DFT results

1. Pca21 ZrO2 with S replacing 3.12% of the anions, polarization flipped uniformly in a stress-free Zr32O62S2 cell, polar layers and nonpolar spacers trading roles: r²SCAN+rVV10 (remark: not checked against measurements) ferroelectric switching barrier 77.5 meV per formula unit, energy difference between the reversed and initial states at fixed dopant positions 38.6 meV per formula unit, P_s = ΔP/2 along the c axis 54.8 μC/cm2
2. wurtzite ZnO:Ge with 2.08% cation-site substitution and 2.08% of cation sites vacant for charge compensation, 0 GPa, one Zn46GeO48 quasirandom supercell, lowest of the unconstrained ferroelectric switching paths found, 48 formula units: r²SCAN+rVV10 (remark: not checked against measurements) ferroelectric switching barrier 59.1 meV per formula unit
3. AlN (wurtzite), Mg content 25% and W content 8.33% of cation sites, unstressed, one Al32Mg12W4N48 SQS, uniform polarity inversion across the flat-layer hexagonal state: r²SCAN+rVV10 (remark: not checked against measurements; an electronic state is unsure; a structure has almost no gap, so the k-mesh may be too coarse) ferroelectric switching barrier 108.3 meV per formula unit, energy difference between the reversed and initial states at fixed dopant positions 23.4 meV per formula unit
4. Al0.75Sc0.25N (wurtzite), Mg content 2.08% and Hf content 2.08% of cation sites, 0 GPa, one Al34Sc12HfMgN48 quasirandom supercell, lowest of the unconstrained ferroelectric switching paths found, 48 formula units: r²SCAN+rVV10 (remark: not checked against measurements) ferroelectric switching barrier 70.1 meV per formula unit
5. polar Pca2₁ phase of HfO2 with 6.25 cat.% Er and compensating vacancies on 1.56% of O sites, (001)-oriented film at +2% epitaxial strain, biaxial, one Hf30Er2O63 special quasirandom structure, uniform switching in which polar layers become spacers and vice versa: LDA (remark: not checked against measurements; probably an upper bound) ferroelectric switching barrier 28.8 meV per formula unit
6. polar orthorhombic (Pca21) Hf0.5Zr0.5O2 with Mg on 6.25% of the cation sites and compensating vacancies on 3.12% of the O sites, (111) film at 0% biaxial strain, one quasi-random Hf15Zr15Mg2O62 cell, uniform polarization reversal with the polar and spacer layers swapping roles: HSE06 on r²SCAN+rVV10 geometries (remark: not checked against measurements) ferroelectric switching barrier 52.1 meV per formula unit
7. polar orthorhombic (Pca21) ZrO2, (101) thin film, -1% biaxial misfit strain, collective polarization reversal passing through the tetragonal structure: HSE06 on r²SCAN+rVV10 geometries (remark: not checked against measurements) ferroelectric switching barrier 42.7 meV per formula unit
8. polar orthorhombic (Pca21) HfO2 with Ce on 12.5% of the cation sites, (001) film at +2% biaxial strain, one quasi-random Hf28Ce4O64 cell, uniform polarization reversal with oxygen crossing the cation planes, through Pbcm: LDA (remark: not checked against measurements) ferroelectric switching barrier 156.8 meV per formula unit, energy difference between the reversed and initial states at fixed dopant positions -0.3 meV per formula unit, P_s = ΔP/2 along the c axis 72.0 μC/cm2
9. ZnO (wurtzite), Cd content 25% of cation sites, (0001) film with ε_xx = ε_yy = +3% in the film plane, one Zn36Cd12O48 SQS supercell, all dipoles reversed together via the layered hexagonal structure: LDA (remark: not checked against measurements) ferroelectric switching barrier 112.6 meV per formula unit, energy difference between the reversed and initial states at fixed dopant positions 0.6 meV per formula unit, P_s = ΔP/2 along the c axis 67.6 μC/cm2
10. polar orthorhombic (Pca21) Hf0.5Zr0.5O2 with uncompensated vacancies on 1.56% of the O sites, (111) film at +2% biaxial strain, one quasi-random Hf16Zr16O63 cell, lowest unconstrained path found for polarization reversal in 32 formula units: r²SCAN+rVV10 (remark: not checked against measurements; the saddle is unconfirmed; may be too low; a path that begins at a vacancy wasn't tried) ferroelectric switching barrier 18.4 meV per formula unit
11. wurtzite Al0.75Sc0.25N:Hf with 6.25% cation-site substitution and 2.08% of cation sites vacant for charge compensation, (0001) film with ε_xx = ε_yy = -3% in the film plane, one Al32Sc12Hf3N48 SQS supercell, all dipoles reversed together via the layered hexagonal structure: LDA (remark: not checked against measurements) ferroelectric switching barrier 345.7 meV per formula unit, energy difference between the reversed and initial states at fixed dopant positions 8.7 meV per formula unit, P_s = ΔP/2 along the c axis 121.5 μC/cm2